r2SCAN gives V_O + F near the interface of a-ZrO2 on a-Al2O3 (1.9 Å deep in a-Al2O3, measured from interface 1) (remark: one site in one model; a lower structure may be missing; not checked against measurements) a binding energy (positive if bound) relative to interstitial F 5.5 Å into the amorphous Al2O3 (Fermi level at the VBM of amorphous ZrO2) of 1.12 eV and a binding energy (positive if bound) relative to interstitial F 5.5 Å into the amorphous Al2O3 (Fermi level at mid-gap of amorphous ZrO2) of 1.12 eV.